First-principles data

Crystal & Space group & System & experiment & Method & Remark & Surface energy [J/m2] \\
\hline
orthorhombic In4HgSe3 & Pmn21, no. 31 & (110) surface plane, 12.0 Å slab & - & HSE06 & doubtful: it includes the strain energy of another functional's geometry & 0.30 \\
monoclinic Pb2SO4F2 & C2/c, no. 15 & (001) surface plane, 16.4 Å slab & - & HSE06 & - & 0.23 \\
Ni2In-type FeNiGe & - & (11-20) surface plane, 8.0 Å slab & - & optB88-vdW & not the ground state; doubtful: it includes the strain energy of another functional's geometry & 1.46 \\
CuAl6 & I4/mmm & (101) surface, 8.4 Å film & - & SevenNet-l3i5 (machine-learned potential) & - & 0.84 \\
tetragonal Pt4Cu & I4/m, no. 87 & (101) surface plane, 9.8 Å slab & - & MEAM (force field) & - & 2.30 \\
tetragonal LaPt3Sb & I4mm, no. 107 & (100) surface plane, 12.5 Å slab & - & PBEsol & - & 1.16 \\
GaMoO4F & P4/nmm & (001) surface, 8.0 Å film & - & SCAN+rVV10 & doubtful: it includes the strain energy of another functional's geometry & 0.44 \\
rhombohedral Hf6NO & R-3, no. 148 & (10-10) surface plane, 8.0 Å slab & - & PBEsol & - & 2.32 \\
tetragonal VPd7 & I4/mmm, no. 139 & (100) surface plane, 9.7 Å slab & - & PBEsol & - & 2.04 \\
monoclinic W5Mo4 & C2/m, no. 12 & (100) surface plane, 4.7 Å slab & - & PET-OMAD-S (machine-learned potential) & - & 3.89 \\
tetragonal LaZnRhGe2 & I-4m2, no. 119 & (100) surface plane, 6.2 Å slab & - & r2SCAN & - & 1.30 \\
rhombohedral FeCo4Ni2 & R3m, no. 160 & (11-20) surface plane, 6.1 Å slab & - & LDA & doubtful: it includes the strain energy of another functional's geometry & 3.47 \\
Ag & Fm-3m & (311) surface, 4.9 Å film & Ag (Fm-3m): mean surface energy = 1.14 J/m² (crystal-vapor) & SCC-DFTB (tight binding) & - & 1.16 \\
monoclinic Ba2Sr3Ca4 & C2/m, no. 12 & (001) surface plane, 8.6 Å slab & - & MACE-MPA-0 (machine-learned potential) & - & 0.35 \\
rhombohedral Al3B2As5 & R3m, no. 160 & (11-20) surface plane, 7.5 Å slab & - & PET-OMAD-S (machine-learned potential) & - & 0.60 \\
tetragonal PrFe2Si2 & I4/mmm, no. 139 & (101) surface plane, 7.3 Å slab & - & MS0 & doubtful: it includes the strain energy of another functional's geometry & 1.70 \\
Nb8Fe & Fmmm & (001) surface, 20.5 Å film & - & HSE06 & doubtful: it includes the strain energy of another functional's geometry & 2.42 \\
Hf2Ti4In3 & C2/m & (100) surface, 6.9 Å film & - & HSE06 & doubtful: it includes the strain energy of another functional's geometry & 1.73 \\
tetragonal ordered PdGe0.5Si0.5 & P4mm, no. 99 & (110) surface plane, 19.3 Å slab & - & HSE06 & doubtful: it includes the strain energy of another functional's geometry & 0.70 \\
Cu4As & I4/m & (110) surface, 4.1 Å film & - & HSE06 & doubtful: it includes the strain energy of another functional's geometry & 1.45 \\
trigonal Mn6CN2 & P-31m, no. 162 & (11-20) surface plane, 9.4 Å slab & - & HSE06 & doubtful: it includes the strain energy of another functional's geometry & 1.19 \\
tetragonal La6Sn3O2 & I4/mmm, no. 139 & (101) surface plane, 4.8 Å slab & - & BEEF-vdW & doubtful: it includes the strain energy of another functional's geometry & 0.73 \\
β-tellurium(VI) oxide & - & (10-10) surface plane, 7.2 Å slab & - & r²SCAN+D4 & - & 1.65 \\
tetragonal Ag5Ga4 & I4/mmm, no. 139 & (110) surface plane, 21.0 Å slab & - & PBEsol & doubtful: the cells may differ in a second way, such as a distortion that only some of them made, so their differences needn't come from the stated change & 0.60 \\
triclinic In2Al2AsSb3 & P1, no. 1 & (010) surface plane, 11.0 Å slab & - & HSE06 & - & 0.49 \\
orthorhombic TiPt5 & Cmmm, no. 65 & (100) surface plane, 5.8 Å slab & - & r²SCAN+SOC & - & 2.34 \\
monoclinic ScGaO3 & C2/c, no. 15 & (001) surface plane, 5.3 Å slab & - & r2SCAN & - & 1.43 \\
tetragonal Co4PdAl5 & P4/mmm, no. 123 & (101) surface plane, 11.0 Å slab & - & MACE-MPA-0 (machine-learned potential) & - & 2.40 \\
Sc2HfGe2 & P4/mbm & (100) surface, 7.1 Å film & - & r2SCAN & - & 1.94 \\
tetragonal Ir3PtAl4 & P4/mmm, no. 123 & (110) surface plane, 6.2 Å slab & - & PBEsol & - & 2.28 \\
tetragonal La4CuZn & P4/mmm, no. 123 & (110) surface plane, 7.9 Å slab & - & r2SCAN & - & 0.74 \\
HfPd2Ag & P4/mmm & (110) surface, 9.6 Å film & - & N12 & doubtful: it includes the strain energy of another functional's geometry & 1.48 \\